Computed values

Within rev-vdW-DF2, the reaction Ir(CH2CHCHCH2)(Cp)* → Ir(CH2CHCCH2)(Cp)* + H* on Ir(111) precovered with 7.4 O per nm² (A = 1.61 nm²) is found to have a C-H distance in the transition state (breaking bond) of 1.75 Å, a magnitude of the transition state's imaginary frequency (rigid slab) of 626 cm-1, a net Bader charge on the adsorbate in the transition state of 0.33 e and a zero-point correction to the forward barrier of -0.15 eV.